DFT results

Crystal  Case  Functional  Remark  Surface stress component parallel to the 5.90 Å lattice vector (positive = tensile) [N/m]  Surface stress in the in-plane direction orthogonal to the 5.90 Å edge of the surface cell (positive values tensile) [N/m]  Shear surface stress along the 5.90 Å cell edge (absolute value) [N/m]
substrate-free TiO2 film (tetragonal rutile, P42/mnm) with (110) orientation and 4 layers of cations  2×1 slab, coverage of 1 NH3 per 38 Å² on each face  r2SCAN+rVV10  not checked against measurements  1.26  1.75  0.01